Simulation summary

a SrTiO3/CaZrO3 superlattice (perovskite structure, (111) orientation) (1 and 1 cation planes in turn, stress-free, space group Pc, pseudocubic axes a ≤ b ≤ c) was studied in PBEsol (remark: not checked against measurements), where its a-axis lattice constant equals 3.938 Å, its b equals 3.953 Å, its c-axis length equals 3.953 Å, its volume per formula unit equals 61.54 Å³, its mean interoctahedral B–X–B bond angle equals 154.7 degrees and its max(abs(α − 90°), abs(β − 90°), abs(γ − 90°)) equals 0.8 degrees.

Within HSE06, Cu on Si's site in α-quartz SiO2 [P3221] (charge +1, spin 2, about C2 symmetry, nucleus: Cu with 4 O at 1.74 to 1.99 Å, part of the defect and with the most spin) (remark: a lower, rearranged state exists) is found to have an atomic spin population (Voronoi partitioning) of 0.945 electrons, a Ns↑ − Ns↓ in the atom's PAW sphere of 0.014 electrons, a l = 1 component of the spin population in the atom's PAW sphere of -0.006 electrons and a d-projected spin magnetization within the atom's PAW sphere of 0.949 electrons.

an unsupported (-201) thin film of β-phase (C2/m) Ga2O3 with a thickness of 6 cation layers (hkl for a 12.2 × 3.0 × 5.8 Å cell, 2×1 in-plane cell, +4 HF per face per 45 Å²) was studied in one-shot HSE06 on r²SCAN+rVV10 orbitals and geometries (remark: this method missed its lab check; sensitive to the arrangement of H; the k-mesh can miss a band edge), where its bulk-referenced ionization potential (average of the two surfaces) equals 7.67 eV.

The reaction Si-C + HCl → Si-Cl + H-C of one molecule with one Si-C bond in OSG network (SiCOH) of composition Si32C16O48H32 whose bridging units are 25% CH2 (post-reaction structure, single representative site, starting from Si-C length 1.84 Å, attacked Si coordination 3 O + 1 C, leaving C coordination 2 H + 2 Si, angles at C of 105, 106 and 132 deg to the bond) was studied in r²SCAN+rVV10 (remark: the glass is a bond-switching model), where its r(Si_attacked–C_leaving) equals 3.16 Å, its Si(attacked)–Cl(molecule) distance equals 2.05 Å, its distance of the transferred hydrogen atom from the molecule's chlorine atom equals 3.07 Å and its leaving C–transferred H separation equals 1.09 Å.